Simulation summary

AlN (F-43m) / DFT (PBE) / highest zone-centre vibration of the computed cell: 696.0 cm⁻¹
Mg2SnSiN4 (Pc) / DFT (PBEsol) / formation energy: -0.81 eV per atom
As5O12Sb3 (P1) / PBE+D3(BJ) / electron effective mass: 1.01 electron masses
MoO2S2W (Cmmm) / revTPSS (remark: doubtful: it includes the strain energy of another functional's geometry) / formation energy: -0.96 eV per atom
(110)-oriented AlGeLa surface (I4_1md), 7.7 Å film / DFT (LDA) / density of states within about 0.2 eV of the Fermi level: 0.514 states/eV per atom
altaite (PbTe) / DFT (PBE) / lattice constant a: 6.554 Å; vs measured: a = 6.46 Å (cubic, 298 K)
rutile MnF2 (P42/mnm), (001) surface, 8.3 Å film / PBEsol+U (remark: not the ground state) / electron affinity: 2.42 eV
(100)-oriented La3Sc surface (Imm2), 3.6 Å film / DFT (PBEsol) / surface energy: 1.04 J/m²
SSb2SeTe (P2_1/m) / PBE+D3(BJ) / volume: 27.6 Å³ per atom
Al2Li3 (R-3m), Fe_Al center, under +1% of biaxial strain in the (0001) plane ({111} on the underlying cubic axes), 1 in 14 / DFT (PBEsol) / lattice constant a: 4.486 Å / lattice constant c: 14.01 Å / mean distance from the doped site to its 14 nearest neighbours: 2.879 Å / change in volume per atom: -0.572 %
AgI (I-4m2), neutral Ag vacancy, under +3% of biaxial strain in the (001) plane, 32-atom cell / DFT (PBE) / calculated widest gap near the Fermi level: 1.456 eV / calculated gap between filled and empty levels: 0.000 eV; vs measured: undoped AgI (wurtzite, P63mc): band gap 2.8 eV (300 K)
(010)-oriented orthorhombic GePd surface, 3.6 Å film / DFT (PBE) / work function: 4.74 eV